Calculated properties

Ti3W2C5 in R-3m was studied in r²SCAN, where its volume per atom equals 10.3 Å³ per atom.
Within r²SCAN, TaTiO4 in P2_12_12 is found to have a volume per atom of 11.2 Å³ per atom.
Within LDA, AuCuNiSr in Pm (+1% biaxial strain parallel to (100)) is found to have a volume per atom of 19.8 Å³ per atom.
NiB2SiO6 in R-3 was studied in GAM, where its volume per atom equals 8.4 Å³ per atom.